{"formula": "monoclinic ordered Hf0.875Zr0.125C", "sg": "C2/m", "xc": "GGA-PBE", "density of states within about 0.4 eV of the Fermi level [states/eV per atom]": 0.143}